Calculated properties

Compound  Functional  Remark  Thermochemical threshold at 0 K [eV]
process InH2(g) + e⁻ → InH(g) + H⁺(g) + 2e⁻  r2SCAN-D4//ωB97X-D3(BJ)  not checked against measurements  15.17